DFT results

r2SCAN run on cubic barium difluoride in Fm-3m, cubic, initially fluorite-type finished: Hill-averaged shear modulus G_H = 25.83 GPa, isotropic Young's modulus in the Voigt–Reuss–Hill (VRH) scheme = 68.04 GPa, C11 = 95.06 GPa, C12 = 45.45 GPa, C44 = 26.53 GPa; vs expt.: shear modulus = 25.5 GPa (298 K, Hill average of single-crystal elastic constants, ultrasonic), Young's modulus = 65.4 GPa (298 K, Hill average of single-crystal elastic constants), C11 = 89.15 GPa (cubic, single crystal, 298 K), C12 = 40 GPa (single crystal, 300 K, adiabatic), C44 = 25.68 GPa (single crystal, 298 K)
PBEsol run on TaCu2In in Fm-3m, +1% biaxial strain in the (110) plane (remark: without LO-TO splitting) finished: top zone-centre optical mode = 186 cm-1
PBEsol run on Ca2MgTe3 in Cmcm, orthorhombic (remark: doubtful: the cell and its end members may not have kept one structure) finished: ΔE_mix vs. P63mc MgTe and P63mc CaTe = 27.42 meV per atom
r2SCAN run on Mo4W5 in P-3m1, trigonal (remark: without LO-TO splitting) finished: top zone-centre optical mode = 257 cm-1
PBEsol run on Mg2Y2LuIn in P-3m1, +0.75% biaxial strain in the (0001) plane (remark: without LO-TO splitting) finished: top zone-centre optical mode = 240 cm-1
r2SCAN run on ScGaAl2N4 in R3m, rhombohedral, under biaxial strain of +2.25% in the (0001) plane finished: lattice constant a = 3.265 Å, lattice constant c = 31.38 Å, crystallographic density D_x = 3.864 g/cc, average nearest-neighbor distance ⟨d_NN⟩ = 1.941 Å, shortest Sc nearest-neighbour distance = 2.045 Å, longest Sc bond length in the first coordination shell = 2.128 Å
PBEsol run on NaAgCl2 in P-4m2, tetragonal finished: C33 = 20.37 GPa, C44 = 3.92 GPa, VRH Poisson's ratio = 0.439, Debye temperature Θ_D from the average sound velocity = 106.7 K
PBEsol+DMFT run on RuCu8 in I4/mmm, on the lattice of RuNi8 finished: largest screened d-shell local moment in the paramagnetic phase = 0.333 Bohr magnetons, largest instantaneous d-shell moment m_inst = 1.451 Bohr magnetons, quasiparticle mass enhancement = 1.175
evGW0@r2SCAN run on hexagonal gallium monosulfide, shear strain of +2.4% between the [1-100] and [0001] directions finished: computed E_gap = 2.90 eV; vs expt.: unstrained GaS (P63/mmc): band gap = 2.5 eV
PBEsol+DMFT run on Hf2TiN2 in R-3m, rhombohedral, shear strain of +3.38% between the [0001] and [1-100] directions finished: largest screened d-shell local moment in the paramagnetic phase = 0.069 Bohr magnetons, largest instantaneous d-shell moment m_inst = 1.406 Bohr magnetons, quasiparticle mass enhancement = 1.052
BEEF-vdW run on HfZrTiSe6 in P312, trigonal finished: computed E_gap = 0.16 eV
MS-PBEl run on ScPdPtSn in F-43m, cubic finished: atomic volume = 17.5 Å³ per atom
PBEsol run on Rb4SSe in P4/mmm, +1% biaxial strain in the (001) plane finished: static k value = 6.4
HSEsol+SOC run on LaY4Cu in P4/mmm, tetragonal finished: electronic density of states near the Fermi level (within about 0.2 eV) = 1.171 states/eV per atom
r2SCAN run on Ca3Cd2Cu2As4 in P-3m1, trigonal, under biaxial strain of -2.25% in the (11-20) plane finished: lowest optical phonon frequency at Γ (imaginary shown as negative) = 50.78 cm-1
PBEsol run on KAlSe2 in C2, monoclinic finished: Debye temperature Θ_D from the average sound velocity = 142.9 K
MS1 run on MgCdSTe in R3m, rhombohedral finished: computed E_gap = 1.31 eV
LDA run on Pb2Cd2S3Te in Pm, monoclinic finished: formation enthalpy = -0.45 eV/atom
HISS run on HfTiRuZn in I4/mmm, tetragonal (remark: without LO-TO splitting) finished: top zone-centre optical mode = 264 cm-1
HSE06 run on NbRuSi2 in P4/nmm, tetragonal finished: lowest optical phonon frequency at Γ (imaginary shown as negative) = 119.3 cm-1
PBEsol run on Hf2GeN4 in I-42d, tetragonal finished: CBM effective mass = 0.49 m_0
LDA run on Cd3HgZn2Te5Se in Cm, monoclinic finished: formation enthalpy = -0.36 eV/atom
optB86b-vdW run on Ti3NbMoAl3 in P4mm, tetragonal (remark: doubtful: it includes the strain energy of another functional's geometry) finished: formation enthalpy = -0.22 eV/atom
r2SCAN+D4 run on ordered In0.5Ga0.5Te in R-3m, rhombohedral finished: electronic density of states near the Fermi level (within about 0.2 eV) = 0.418 states/eV per atom, average electron speed at the Fermi level = 8.889 10⁵ m/s